compound & functional & remark & result \\
\hline
reaction of Zn(C2H5)2 with N2H4 to form Zn(NH2NH)(C2H5) and C2H6 in the gas phase & r2SCAN-D4//ωB97X-D3(BJ) & the same calculation in ωB97M-V missed its lab check on activation energies & enthalpy of activation at 298 K (singlet pathway, from separated reactants) 77.0 kJ/mol \\
gas-phase reaction Ti(C5Me5)H(OMe)2 → Ti(C5Me5)(OMe) + MeOH & r2SCAN-D4//PBE0-D3(BJ) & not checked against measurements; the saddle lies below the separated products; the program warned about an electronic state; the products need a change of spin & one-step enthalpic barrier at 298 K 230.6 kJ/mol \\